DFT results

When a (010)-oriented surface of GaGe2Y2 in Immm is calculated with r²SCAN, the specific surface energy is 0.93 J/m². When a (001)-oriented surface of La16OsPd15Sb32 in I-42m is calculated with r2SCAN+rVV10, the specific surface energy is 1.06 J/m². We ran r²SCAN on a (10-11)-oriented surface of hexagonal Laves phase Al2Hf and found that its specific surface energy is 1.84 J/m². When a (310)-oriented surface of cubic trihafnium tetranitride in I-43d is calculated with r²SCAN, the specific surface energy is 2.29 J/m². When a (110)-oriented surface of C5H7ON3S·3H2O in P-1 is calculated with r2SCAN+rVV10, the specific surface energy is 0.20 J/m². When a (11-21)-oriented surface of Pd6S in P-31c is calculated with r²SCAN, the specific surface energy is 1.32 J/m². We ran r²SCAN on a (20-1)-oriented surface of AgGaHgS3 in Cm and found that its specific surface energy is 0.32 J/m². We ran r2SCAN+rVV10 on the (001) surface of AgCdInS3 in C222 and found that its specific surface energy is 0.54 J/m². We ran r²SCAN on the (101) surface of ErNiGe in Pnma (no spin) and found that its specific surface energy is 1.27 J/m². We ran r²SCAN on a (001)-oriented surface of IrNd2 in Pnma and found that its specific surface energy is 0.75 J/m². When a (0001)-oriented surface of Cu3Mg2Pd in R-3m is calculated with r²SCAN, the specific surface energy is 1.39 J/m². We ran r2SCAN+rVV10 on a (113)-oriented surface of GeSn3 in P-4m2 and found that its specific surface energy is 0.81 J/m². We ran r²SCAN on the (201) surface of TaNi3 in Pmmn (no spin) and found that its specific surface energy is 2.69 J/m². We ran r²SCAN on a (100)-oriented surface of Ag8CaGa8Mg15Te32 in I-4 and found that its specific surface energy is 0.89 J/m². We ran r²SCAN on a (001)-oriented surface of LiNb3O10Sr2 in I-4m2 (remark: may be polar) and found that its specific surface energy is 1.18 J/m². When a (201)-oriented surface of C3Nb2Ta2 in C2/m is calculated with r²SCAN, the specific surface energy is 2.36 J/m². We ran GGA-PBEsol on a (010)-oriented surface of C4Nb3Ta in Cmmm and found that its specific surface energy is 1.69 J/m². We ran GGA-PBEsol on a (001)-oriented surface of Hf2IrN2 in I4/mmm and found that its specific surface energy is 1.69 J/m². When a (101)-oriented surface of HfN5Sc5 in C2/m is calculated with r²SCAN, the specific surface energy is 1.43 J/m². We ran r2SCAN+rVV10 on the (10-11) surface of FeNbSe3 in P-31c (remark: perhaps lowered by a distortion) and found that its specific surface energy is 0.52 J/m². When a (0001)-oriented surface of Bi2O6Sr in P-31m is calculated with r2SCAN+rVV10, the specific surface energy is 0.87 J/m². We ran r²SCAN on the (100) surface of SrIn2O4 in Pnma and found that its specific surface energy is 1.32 J/m². When a (100)-oriented surface of PdZr2 in Fd-3m is calculated with r2SCAN+rVV10, the specific surface energy is 2.00 J/m². When the (211) surface of B2 LaMg in Pm-3m is calculated with r²SCAN (remark: perhaps lowered by a distortion), the specific surface energy is 0.91 J/m². We ran r²SCAN on a (001)-oriented surface of Ba8MgO48Sr7Ti16 in I4/mmm and found that its specific surface energy is 0.99 J/m². When the (111) surface of PbGe7 in P-43m is calculated with LDA, the specific surface energy is 0.95 J/m². When the (010) surface of Li2NiSiO4 in Pmn21 is calculated with r²SCAN, the specific surface energy is 0.54 J/m². We ran r²SCAN on a (112)-oriented surface of kesterite Ag2GeS4Zn in I-4 and found that its specific surface energy is 0.53 J/m². We ran r2SCAN+rVV10 on a (021)-oriented surface of Al4KNa3Se6 in C2/m and found that its specific surface energy is 0.54 J/m². We ran r²SCAN on the (10-11) surface of Sc3Fe8Al in R3m and found that its specific surface energy is 2.05 J/m². When a (102)-oriented surface of C3TaTi2 in Pnma is calculated with r²SCAN, the specific surface energy is 2.00 J/m². When the (110) surface of Mg3Bi2 in Ia-3 is calculated with r²SCAN, the specific surface energy is 0.44 J/m².